perovskite NaFeF3 | r2SCAN+U shifted to the HSE06 gap | refractive index at 589 nm (along a) 1.49 | refractive index at 589 nm (along b) 1.48 | refractive index at 589 nm (along c) 1.48